First-principles data

Calculations on La replacing Ba in Ba2SrHf2O7 (I4/mmm) (1 out of 4) with r2SCAN (remark: doubtful) yield a calculated maximum gap around the Fermi energy of 3.734 eV.